Simulation summary

* La3CoGa3Sn2 (P-62m): DFT-PBEsol density of states within about 0.2 eV of the Fermi level 0.521 states/eV per atom, shear modulus (Hill average) 36.57 GPa, Young's modulus (Hill average) 93.08 GPa, elastic constant C11 95.81 GPa, elastic constant C12 49.62 GPa, elastic constant C13 50.45 GPa
* MoAs (P-6m2): rMS-RPBEl density of states within about 0.2 eV of the Fermi level 0.438 states/eV per atom, mean Fermi velocity 5.587 10⁵ m/s
* Nb5V (C2/m): DFT-r2SCAN density of states within about 0.2 eV of the Fermi level 1.491 states/eV per atom
* Ta2Mo2C3 (C2/m): r2SCAN-L density of states within about 0.2 eV of the Fermi level 0.410 states/eV per atom
* La2AgCu(110) slab (P4/mmm), 7.9 Å film: DFT-PBEsol density of states within about 0.2 eV of the Fermi level 1.205 states/eV per atom
* Au3Sb2(010) slab (Pbam), 12.6 Å film: HISS+SOC (remark: doubtful) density of states within about 0.2 eV of the Fermi level 0.305 states/eV per atom
* Y3CoTe (P21/m): HISS+SOC density of states within about 0.2 eV of the Fermi level 0.460 states/eV per atom
* Pt3S2Se2Te2 (Cm), (010) surface, 7.7 Å film: DFT-r2SCAN density of states within about 0.2 eV of the Fermi level 0.358 states/eV per atom
* Ti6RuCu5 (Cmm2), (010) surface, 13.1 Å film: DFT-PBEsol density of states within about 0.2 eV of the Fermi level 0.841 states/eV per atom
* ZrAuGa(001) slab (Pnma), 11.8 Å film: HISS density of states within about 0.2 eV of the Fermi level 0.607 states/eV per atom
* Y2HfGa2 (P4/mbm): HSE12s (remark: doubtful) density of states within about 0.2 eV of the Fermi level 0.455 states/eV per atom
* LaRu2GeP (I4mm): DFT (LDA) density of states within about 0.2 eV of the Fermi level 0.457 states/eV per atom
* TaRh2, (001) film, about 12 Å thick, with Co for the outermost Rh: DFT-r2SCAN density of states within about 0.2 eV of the Fermi level 0.591 states/eV per atom
* Rh2In2Sn(100) slab (P4/mbm), 7.1 Å film: HISS+SOC density of states within about 0.2 eV of the Fermi level 0.447 states/eV per atom
* PdAuAgIn(100) slab (I-4m2), 10.4 Å film: DFT-HSE06 (remark: doubtful) density of states within about 0.2 eV of the Fermi level 0.312 states/eV per atom
* BaIrGeO6 (P312), (11-20) surface, 7.7 Å film: DFT-PBEsol (remark: not the ground state) density of states within about 0.2 eV of the Fermi level 0.286 states/eV per atom, spin polarisation near the Fermi level 26.44 %, largest spin moment on one atom 1.038 μB
* MgPtAs (F-43m): vdW-DF3-opt2 density of states within about 0.2 eV of the Fermi level 0.429 states/eV per atom, mean Fermi velocity 7.048 10⁵ m/s
* TiPt2Cu (I4/mmm), (100) surface, 5.8 Å film: DFT (LDA) density of states within about 0.2 eV of the Fermi level 1.264 states/eV per atom
* WCr3, (110) surface slab, about 8 Å thick, with Fe for the outermost Cr: DFT (LDA) density of states within about 0.2 eV of the Fermi level 1.260 states/eV per atom, spin polarisation near the Fermi level 0.59 %, largest spin moment on one atom 2.468 μB
* ScZr4N5(110) slab (I4/m), 10.1 Å film: DFT-PBEsol density of states within about 0.2 eV of the Fermi level 0.347 states/eV per atom
* Ba4Mg3Ag (P4/mmm), (110) surface, 8.9 Å film: DFT-PBEsol density of states within about 0.2 eV of the Fermi level 1.161 states/eV per atom
* CoCu2Al4(110) slab (C2/m), 7.9 Å film: rev-vdW-DF2 density of states within about 0.2 eV of the Fermi level 0.524 states/eV per atom
* V3Ag2 (I4/mmm), (110) surface, 8.5 Å film: DFT-PBEsol density of states within about 0.2 eV of the Fermi level 0.804 states/eV per atom
* NiCu2Al3(101) slab (P4/mmm), 11.2 Å film: DFT (LDA) density of states within about 0.2 eV of the Fermi level 0.338 states/eV per atom